Computed values

* HfW4C5 (P63/mmc): r²SCAN shear modulus 264 GPa, elastic modulus 639 GPa
* L10 PdFe (P4/mmm): r²SCAN shear modulus 73 GPa, elastic modulus 193 GPa
* Ca3(BO3)2 (R-3c): r²SCAN shear modulus 39 GPa, elastic modulus 103 GPa
* Al2Ga3Fe6Nb (P2/m): r²SCAN shear modulus 56 GPa, elastic modulus 146 GPa
* ReCr2O6 (P4_2/mnm): r²SCAN shear modulus 122 GPa, elastic modulus 313 GPa
* Pd2Sc5H6 (I4/mmm): r²SCAN shear modulus 49 GPa, elastic modulus 129 GPa
* Rh2FeCuO5 (P6_3/mmc): r2SCAN+U shear modulus 58 GPa, elastic modulus 158 GPa
* BeHfSi (P6_3/mmc): r²SCAN shear modulus 127 GPa, elastic modulus 298 GPa
* Fe2Ru3IrSn2 (Pn-3m): r²SCAN shear modulus 102 GPa, elastic modulus 266 GPa
* BiCdNa (Pnma): r²SCAN shear modulus 12 GPa, elastic modulus 32 GPa
* Mg2BN2F (R-3m): r2SCAN+rVV10 shear modulus 29 GPa, elastic modulus 79 GPa
* Ru3VSi2 (Cmcm): r²SCAN shear modulus 140 GPa, elastic modulus 359 GPa
* Mn3Na4SiO7 (P3): r2SCAN+U shear modulus 20 GPa, elastic modulus 52 GPa
* Ti2ZnTe4 (C2/m): r²SCAN shear modulus 23 GPa, elastic modulus 59 GPa
* MnLiP (Pnma): r²SCAN shear modulus 45 GPa, elastic modulus 108 GPa
* ReTaB (Cmcm): r²SCAN shear modulus 195 GPa, elastic modulus 488 GPa